C4H10 in P2_1/c, -3.6% biaxial strain in the (001) plane
functional: SCC-DFTB+LJ (tight binding)
harmonic average of the effective mass of holes over crystal directions: 3.755 m₀

C12H24MnN6O2S4 in P2_1/c
functional: optB88-vdW+U
magnetic moment: 0.10 μB/atom

RhIrV3 in Cmcm
functional: optB88-vdW
electronic density of states near the Fermi level (within about 0.4 eV): 1.035 states/eV per atom

Sn3Se4 in C2/m, -1% biaxial strain in the (001) plane
functional: HSE
electronic density of states near the Fermi level (within about 0.2 eV): 0.309 states/eV per atom

Li2GeBr4 in I4/mmm
functional: PET-MAD-S 1.6 (machine-learned potential)
E_form: -1.13 eV/atom

Ga4InAlCu2La2 in Pmm2, on the lattice of La2Au2AlInGa4
functional: HISS+SOC
electronic density of states near the Fermi level (within about 0.2 eV): 0.234 states/eV per atom

FrRb2VTe4 in I-42m
functional: SOGGA11
electron effective mass m*: 1.47 m₀

NiCoTi2 in I4/mmm
functional: PET-OMat-S (machine-learned potential)
lowest zone-centre optic mode frequency (negative when imaginary): 82.23 cm⁻¹

PtTi3S8 in R-3m, +4.5% biaxial strain in the (0001) plane
functional: evGW@r²SCAN
theoretical band gap: 1.52 eV

Al3SiCP2N in Pm, on the lattice of Ga3SiCP2N
functional: r²SCAN
mean nearest-neighbour (NN) spacing: 2.033 Å
mean distance d_avg of the 2 nearest atoms from the Al site: 1.979 Å

Ag2FeSc6 in Amm2, +1.6% biaxial strain in the (010) plane
functional: r²SCAN-L
theoretical band gap: 0.00 eV

ZrSiC2 in P3m1
functional: TPSS
theoretical band gap: 0.36 eV